Simulation summary

rSCAN predicts that KScHf2O6 (Pmm2) (remark: doubtful: it includes the strain energy of another functional's geometry) has a ΔE_f of -3.33 eV per atom. optB88-vdW gives Au2In2SnSb (Amm2) (remark: doubtful: it includes the strain energy of another functional's geometry) a ΔE_f of -0.04 eV per atom. r2SCAN+rVV10 predicts that GaNiPdAs (Pmn2_1) (remark: doubtful: it includes the strain energy of another functional's geometry) has a ΔE_f of -0.41 eV per atom. PET-OMat-S (machine-learned potential) predicts that Pr3LaMg8 (P-4m2) has a ΔE_f of -0.11 eV per atom. MACE-MPA-0 (machine-learned potential) gives NiMn2Pt2CoFe2 (C2/m) a ΔE_f of -0.07 eV per atom. PET-OMAD-S (machine-learned potential) gives PbYPS (P4/mmm) a ΔE_f of -1.07 eV per atom. PET-OMat-S (machine-learned potential) gives ordered Sn0.375Si0.625 (P-43m) a ΔE_f of 0.15 eV per atom. rev-vdW-DF2 gives a 2D sheet of BiSbSeTe2 (R3m) (1 layer) a ΔE_f of -0.18 eV per atom. MACE-MPA-0+D3(BJ) (machine-learned potential) predicts that ordered Mg0.25Zn0.75O (Pm-3m) has a ΔE_f of -1.86 eV per atom. r²SCAN predicts that cubic BAs (F-43m) has a ΔE_f of -0.11 eV per atom. AM05 predicts that Al2Mo3Ti3C4 (P3m1) (remark: doubtful: it includes the strain energy of another functional's geometry) has a ΔE_f of -0.61 eV per atom. PET-OMat-S (machine-learned potential) gives MgCa (R-3m) a ΔE_f of 0.05 eV per atom. PBE predicts that Pt4Pd2Ge3 (Amm2) has a ΔE_f of -0.44 eV per atom. PET-OMAD-S (machine-learned potential) predicts that a sheet of TiSSe (P63mc) (1 layer) (remark: doubtful: it includes the strain energy of another functional's geometry) has a ΔE_f of -1.24 eV per atom. r2SCAN+D3(BJ)-ATM predicts that ReMoNbS6 (Cm) has a ΔE_f of -1.07 eV per atom. r2SCAN+D3(BJ) gives Sn2GeSSe5 (Cm) a ΔE_f of -0.36 eV per atom. r2SCAN+D3(BJ) gives HgCdPCl (R3m) (remark: doubtful: it includes the strain energy of another functional's geometry) a ΔE_f of -0.35 eV per atom. PBE+D3(BJ) gives Bi4SbAs3Se6Te6 (Pm) a ΔE_f of -0.21 eV per atom. Experiment gives In2Te3 (F-43m) a formation enthalpy of -191.6 kJ/mol (298.15 K). PBE predicts that Bi2Te3-type In2Te3 (R-3m) (remark: doubtful: it includes the strain energy of another functional's geometry) has a ΔE_f of -0.24 eV per atom. PBEsol gives TiTaC2 (R-3m) a ΔE_f of -0.84 eV per atom. SevenNet-l3i5 (machine-learned potential) gives Sc3LuGd4O12 (P-1) a ΔE_f of -3.51 eV per atom. PBE+D3(BJ) gives Si2CSn (Pmn2_1) a ΔE_f of 0.35 eV per atom. PET-OMat-S (machine-learned potential) gives In6Ga6P9SbAs2 (Pm) a ΔE_f of -0.27 eV per atom. PBEsol gives AlIn5As6 (Cm) a ΔE_f of -0.23 eV per atom.